Computed values

crystal, space group, system, functional, remark, result
hydroxylated m-HfO₂(1̄11) slab with 2.3 singly coordinated and 2.3 bridge-bonded OH groups per nm² of surface, -, "C atom (in C6H15HfN2; bonded to 3 H and N; one of 2 alike) of the adsorbed product of the step O-Hf(NEtMe)3* → O-Hf(NEtMe)(NMeCHMe)* + HNEtMe (earlier: Hf(NEtMe)4 binds at O-H and loses NEtMe as HNEtMe), coverage 0.76 × 10¹⁴ cm⁻²", HSE06 ΔSCF on r2SCAN+rVV10 geometries, not checked against measurements; the product may have lower forms, XPS chemical shift of C 1s referenced to C bonded to 3 H and one N in TEMAHf vapor -0.15 eV
Ru(0001) + 7.9 N/nm² (adsorbed on the bare surface), -, A = 0.76 nm² per surface cell, rev-vdW-DF2//r2SCAN+rVV10, r2SCAN+rVV10 missed its lab check on level shifts, electron work function 6.11 eV; change in surface work function compared with the surface before modification 0.88 eV
w-GaN:In with In at 16.7% of cation sites, -, "(0001) layer biaxially strained by +1%, one quasi-random Ga₄₀In₈N₄₈ structure, one polar domain", r²SCAN, not checked against measurements, elastic tensor component C11 313 GPa; elastic tensor component C12 114 GPa; elastic tensor component C13 92 GPa; elastic tensor component C33 338 GPa; elastic tensor component C44 88 GPa
pristine IrO₂(110), -, surface Ir atom (bonded to 5 O; 1.3 Å below the surface's top heavy atom; one of 6 alike), PBEsol ΔSCF on r2SCAN+rVV10 geometries, "its lab check passed, but had no case like this; the thin slab distorts", Ir 4f7/2 core-level shift with respect to the substrate line -0.63 eV
non-crystalline In–Ga–Zn oxide with [In]:[Ga]:[Zn] = 1:2:1, -, "Zn atom (neighbours O at 1.89, 1.92, 1.99 and 2.15 Å; nearest metal In at 2.92 Å; 4.43 Å from the defect) at interstitial H (charge 0; as H on metal; nearest metals Zn at 1.7 Å, Ga at 2.5 Å, Ga at 2.8 Å, Ga at 2.9 Å and In at 2.9 Å)", LAK on r2SCAN geometries, a learned potential made the glass; this form is never the stable one in HSE06, site-projected s spin magnetisation (PAW sphere) -0.001 electrons; p component of the local spin magnetization in the PAW sphere 0.001 electrons; d-orbital spin population in the atom's PAW sphere 0.006 electrons
gas-phase fragmentation of IrH(CO)⁺ to H⁺ and neutral Ir(CO), -, -, ωB97M-V//ωB97X-D3(BJ), "not checked against measurements; includes a large, rough spin-orbit shift", D(0 K) 8.01 eV
Y2AlGe3, Pnma, "r2SCAN structure, axes b < a < c", r2SCAN + SOC, -, "a-axis ρ₀λ figure of merit in the constant-mean-free-path approximation 15.8 ×10⁻¹⁶ Ω m²; product of bulk resistivity and electron mean free path for current along b, with constant mean free path 44.0 ×10⁻¹⁶ Ω m²; (ρ₀λ)_c, constant mean free path 58.9 ×10⁻¹⁶ Ω m²; ρ·λ (constant-MFP model, with ρ taken as 3/Tr σ) 29.1 ×10⁻¹⁶ Ω m²"
(0001)-oriented alpha-quartz SiO₂ substrate with 9.7 geminal surface hydroxyls per nm², -, "ordered monolayer of the silanetriol C11H24O3Si (O-H* + R-Si(OH)3 → O-Si(OH)2R* + H2O, R = undec-10-enyl), packing density 4.87 molecules/nm², 1 per supercell", rev-vdW-DF2, this kind of calculation missed its lab check; the silanes aren't cross-linked; includes a rearrangement of the surface, "coating thickness t (highest atom of the surface before coating to highest atom of the monolayer, H ignored) 13.4 Å"
gaseous GeCl4(py), -, py: pyridine, PBE0-D3(BJ), -, μ 7.35 D; energy of the highest-lying occupied molecular orbital -8.27 eV; theoretical HOMO-LUMO separation 5.99 eV; zero-point vibrational energy (ZPVE) 254.4 kJ/mol; S°(298 K) 479 J/(mol K); harmonic frequency of the strongest IR band 431 cm⁻¹
AsH3 adsorbed on a free sheet of graphene, -, "coverage 0.77 per nm², intact", r2SCAN+rVV10, -, "E_def,surf 0.00 eV; molecular deformation energy on adsorption 0.00 eV; adsorbate-surface interaction energy E_int at the adsorbed geometry -0.20 eV; non-local dispersion part of the adsorption energy -0.12 eV; adsorption-induced change in zero-point energy 0.03 eV; highest adsorbate harmonic frequency 2194 cm⁻¹"
a shorted capacitor of wurtzite Al0.67Sc0.33N (0001) between Mo(110) electrodes, -, "8 cation planes thick, ordered alloy with zigzag chains of the rarer cation, bcc Mo strained to fit the film, abrupt single-domain model, with 1 N added for each outermost cation at its top interface, polarized away from the top interface", LDA on r2SCAN+rVV10 geometries, not checked against measurements; an electrode reconstructed, out-of-plane electric field in the film (negative when opposite to the polarization) -4.4 MV/cm
N substituting for O in an orthorhombic Hf₀.₅Zr₀.₅O₂ capacitor with W(001) electrodes, -, "interface 2, 1.8 Å from the electrode's outermost plane, site bonded to 1 W and 2 Zr, 7.5×10¹³ /cm²", r²SCAN, one site in one model, "Bader charge transfer from defect to electrode, in electrons gained by the electrode -0.22; shortest bond distance from the N atom, to a neighboring W 1.9 Å; q_B(N), the net Bader charge -1.54 e"
Σ55 (9-52)[11-2] symmetric tilt grain boundary in bcc W, -, -, PBEsol + Landauer transport, the same calculation in r2SCAN missed its lab check, area-specific resistance 1.47 fΩ m²; mean probability of electron backscattering at the interface 57.7 %; specific Landauer conductance (per unit area) 0.3915 ×10¹⁵ S/m²
gas-phase dissociation TaCl4(NMe2)⁺ → TaCl3(NMe2) + Cl⁺, -, -, ωB97M-V//ωB97X-D3(BJ), not checked against measurements, D(0 K) 8.15 eV
InGaZnO₄ (amorphous), -, "Ga atom (bonded to 4 O; 2.38 Å from the defect) at interstitial H (charge -1; as a hydroxyl; nearest metals Ga at 2.4 Å, Zn at 2.7 Å, In at 2.7 Å, Ga at 2.9 Å and Ga at 3.0 Å)", r²SCAN, "not checked against measurements; a learned potential made the glass; metals trap two of the electrons, and in HSE06 such forms are almost never as stable as charge +1; includes a lasting rearrangement of the glass; without the cell's charged background, about 0.2 eV higher per unit of positive charge; with the core hole its sign may differ", "Ga 1s binding energy shift in the initial-state approximation, relative to the Ga mean in the pristine film 0.08 eV; change in the atom's initial-state Ga 1s binding energy on introducing the defect 0.00 eV"
the gas-phase protolysis WOF4 + HCl → WOClF3 + HF, -, -, transition-state theory with Eckart tunneling on PBE0-D3(BJ)//ωB97X-D3(BJ), the same calculation in ωB97M-V missed its lab check on rates, log10(k_∞/cm³ molecule⁻¹ s⁻¹) at 100 °C -19.7; log10(k_∞/cm³ molecule⁻¹ s⁻¹) at 200 °C -18.3; log10(k_∞/cm³ molecule⁻¹ s⁻¹) at 300 °C -17.3; log10(k_∞/cm³ molecule⁻¹ s⁻¹) at 400 °C -16.7